Compound & Space group & Functional & Result \\
\hline
Co2 In9 K1 & #191 & r²SCAN & resistivity times mean free path along worst axis 51.1 ×10⁻¹⁶ Ω m² \\
Ga4 Ta1 Zn2 & #139 & r²SCAN & resistivity times mean free path along worst axis 11.2 ×10⁻¹⁶ Ω m² \\
Sc1 Ti1 Zr1 & #187 & r²SCAN & resistivity times mean free path along worst axis 18.5 ×10⁻¹⁶ Ω m²; spin polarisation of current -44 % \\
Ba2InO & Cmcm & r²SCAN+rVV10 & resistivity times mean free path along worst axis 236 ×10⁻¹⁶ Ω m² \\
Ag2 Al3 Zn4 & #156 & r²SCAN & resistivity times mean free path along worst axis 12.6 ×10⁻¹⁶ Ω m² \\
Cr1 Ir2 Mn1 & #123 & r²SCAN & resistivity times mean free path along worst axis 9.69 ×10⁻¹⁶ Ω m²; spin polarisation of current 11 % \\
Ir2SnGe & Pmmn & r²SCAN & resistivity times mean free path along worst axis 20.7 ×10⁻¹⁶ Ω m² \\
Ga6 Mg2 Ru1 & #164 & r²SCAN & resistivity times mean free path along worst axis 20.3 ×10⁻¹⁶ Ω m² \\
Ga4 In1 Sr2 Zn3 & #115 & r²SCAN & resistivity times mean free path along worst axis 21.3 ×10⁻¹⁶ Ω m² \\
C2 Ga1 Mn4 Sn1 & #187 & r²SCAN & resistivity times mean free path along worst axis 55.6 ×10⁻¹⁶ Ω m² \\
Pt4 Ru5 & #139 & r²SCAN & resistivity times mean free path along worst axis 9.41 ×10⁻¹⁶ Ω m² \\
Ir1 Ru2 V1 & #1 & r²SCAN & resistivity times mean free path along worst axis 13.5 ×10⁻¹⁶ Ω m² \\
Y5 Zn2 & #15 & r²SCAN & resistivity times mean free path along worst axis 53.9 ×10⁻¹⁶ Ω m²; spin polarisation of current 22 % \\
Ga3 Os1 Sc4 & #123 & r²SCAN & resistivity times mean free path along worst axis 29.1 ×10⁻¹⁶ Ω m² \\
N3 Pu1 W1 & #161 & r²SCAN & resistivity times mean free path along worst axis 659 ×10⁻¹⁶ Ω m²; spin polarisation of current -82 % \\
Ag3 In1 Sr1 & #74 & r²SCAN & resistivity times mean free path along worst axis 15.8 ×10⁻¹⁶ Ω m² \\